Calculated properties

| formula | symmetry | system | method | result | lab value |
|---|---|---|---|---|---|
| AuIn2 | I4/mmm | - | DFT-PBE | density of states within about 0.2 eV of the Fermi level 0.399 states/eV per atom; mean Fermi velocity 11.91 10⁵ m/s | - |
| hexagonal IrCu | P-6m2 | +2.25% biaxial strain in the (0001) plane | DFT-PBE | density of states within about 0.2 eV of the Fermi level 1.375 states/eV per atom; mean Fermi velocity 2.667 10⁵ m/s; energy relative to the unstrained cell 18.61 meV/atom | - |
| body-centered cubic Nb | - | - | DFT (LDA) | density of states within about 0.2 eV of the Fermi level 1.466 states/eV per atom; mean Fermi velocity 5.789 10⁵ m/s | - |
| tetragonal Ti2TaAl3 | P4/mmm | - | DFT-PBEsol | density of states within about 0.2 eV of the Fermi level 0.725 states/eV per atom | - |
| hexagonal CoFe | P-6m2 | -0.5% biaxial strain in the (0001) plane | DFT-r2SCAN | density of states within about 0.2 eV of the Fermi level 0.987 states/eV per atom; mean Fermi velocity 3.250 10⁵ m/s; spin polarisation near the Fermi level -74.13 %; largest spin moment on one atom 2.796 μB; energy relative to the unstrained cell 0.857 meV/atom; mean in-plane stress, positive in tension -2.379 GPa | unstrained CoFe (CuZn type, Pm-3m): ordered moment 3 μB (for Fe, ordered state) |
| Y2Ni3AsCl | R3m | - | DFT-PBEsol | density of states within about 0.2 eV of the Fermi level 0.538 states/eV per atom | - |
| cubic Fe3AlH | Pm-3m | -1.6% uniaxial strain along [110] | DFT-PBEsol | density of states within about 0.2 eV of the Fermi level 0.715 states/eV per atom; spin polarisation near the Fermi level -83.02 %; largest spin moment on one atom 1.870 μB; energy relative to the unstrained cell 1.615 meV/atom; uniaxial stress, positive in tension -3.525 GPa | - |
| MnFeNi2 | I-4m2 | - | DFT-r2SCAN | density of states within about 0.2 eV of the Fermi level 0.448 states/eV per atom; mean Fermi velocity 4.805 10⁵ m/s; spin polarisation near the Fermi level -35.11 %; largest spin moment on one atom 3.642 μB | - |
| tetragonal MnCo2Pd | P4mm | - | DFT-r2SCAN | density of states within about 0.2 eV of the Fermi level 0.584 states/eV per atom; mean Fermi velocity 3.601 10⁵ m/s; spin polarisation near the Fermi level -50.57 %; largest spin moment on one atom 3.712 μB | - |
| hexagonal TaCrC2 | P-6m2 | at 20 GPa | DFT-PBE | density of states within about 0.2 eV of the Fermi level 0.623 states/eV per atom; mean Fermi velocity 3.790 10⁵ m/s | - |
| rhombohedral Ta3Nb2C5 | R-3m | +1% biaxial strain in the (0001) plane | DFT-r2SCAN | density of states within about 0.2 eV of the Fermi level 0.344 states/eV per atom; energy relative to the unstrained cell 4.279 meV/atom; mean in-plane stress, positive in tension 6.132 GPa | - |
| rhombohedral AgZrS2 | R3m | - | DFT-r2SCAN | density of states within about 0.2 eV of the Fermi level 0.392 states/eV per atom; mean Fermi velocity 4.781 10⁵ m/s | - |